Calculated properties

formula; space group; system; theory; result
WMo2Si6; C222; +0.8% uniaxial strain along [010]; PBEsol; "strain-induced change in total energy 0.968 meV per atom; σ (uniaxial, tension positive) 3.011 GPa"
SiGe; R3̄m; +3% equibiaxial strain in (101̄0), other strain components zero; LDA; "strain-induced change in total energy 23.13 meV per atom; direction-averaged in-plane stress σ_ip (positive for tension) 5.530 GPa"
CdZnC₄N₄S₄; I4̄; biaxial ε_∥ = -1.2%, (001) plane; PBEsol; "strain-induced change in total energy 0.327 meV per atom; direction-averaged in-plane stress σ_ip (positive for tension) -0.206 GPa"
Hf₃Ti₄N₇; Immm; +2.4% shear deformation between [100] and [010]; PET-OMat-S (machine-learned potential); "strain-induced change in total energy 2.293 meV per atom; tangential stress 2.957 GPa"